Calculated properties

LiInS2 in Fd-3m; r2SCAN; magnetic moment: 0.00 μB per atom
NiSnO<sub>3</sub> (nickel(II) stannate) in R3c; r2SCAN+U; magnetic moment: 0.00 μB per atom
PbBe<sub>15</sub>O<sub>16</sub> in P3; r2SCAN; magnetic moment: 0.00 μB per atom
Mg<sub>5</sub>TaN<sub>4</sub> in P2/c; PBEsol; magnetic moment: 0.00 μB per atom
MgWC<sub>2</sub> in R-3m; r2SCAN; magnetic moment: 0.00 μB per atom
LuY<sub>2</sub>ScGa<sub>2</sub>Sb<sub>2</sub>O<sub>14</sub> in C2/m; r2SCAN; magnetic moment: 0.00 μB per atom
beta-BBO (barium metaborate); HSE06; magnetic moment: 0.00 μB per atom
pyrite-type magnesium ditelluride; HSEsol; magnetic moment: 0.00 μB per atom
La<sub>2</sub>Lu<sub>6</sub>Ga in I4/mmm; r2SCAN (remark: the magnetic order is undecided); magnetic moment: 0.00 μB per atom
YB<sub>2</sub>C<sub>4</sub> in Cmmm; r2SCAN; magnetic moment: 0.00 μB per atom
BPH<sub>4</sub> in Pmmn; r2SCAN+rVV10; magnetic moment: 0.00 μB per atom
beta-gallium sesquiselenide; r2SCANh; magnetic moment: 0.00 μB per atom
NaAgSb<sub>2</sub> in P2<sub>1</sub>2<sub>1</sub>2<sub>1</sub>; HSE06; magnetic moment: 0.00 μB per atom
ordered W<sub>0.5</sub>Mo<sub>0.5</sub>O<sub>2</sub> in P2/c; r2SCAN+U; magnetic moment: 0.00 μB per atom
V<sub>4</sub>CP<sub>3</sub> in P-3m1; r2SCAN; magnetic moment: 0.00 μB per atom
SrB<sub>2</sub>O<sub>4</sub> (strontium metaborate) in P6<sub>3</sub>/mcm; r2SCAN+rVV10; magnetic moment: 0.00 μB per atom